InIrO4 (P2/c, monoclinic)
functional: r2SCAN
DOS(EF) (with SOC): 0.31 per eV per atom

Pt2ZnAl (P4/mmm)
functional: r2SCAN
reflectance dip wavelength: 500 nm
reflectivity at the dip wavelength: 42 %

Ag5SbY6 (Immm, orthorhombic)
functional: r2SCAN
mean atoms-in-molecules (AIM) basin volume for Y: 17.3 Å³
mean atoms-in-molecules (AIM) basin volume for Ag: 30.4 Å³
mean atoms-in-molecules (AIM) basin volume for Sb: 37.2 Å³

Bi3Hf5Zn (P6_3/mcm, hexagonal)
functional: r2SCAN
Hf 5d PDOS at EF (states/eV/Hf atom): 0.56
Zn 3d PDOS at EF (states/eV/Zn atom): 0.014
Bi 6s PDOS at EF (states/eV/Bi atom): 0.015
Bi 6p PDOS at EF (states/eV/Bi atom): 0.075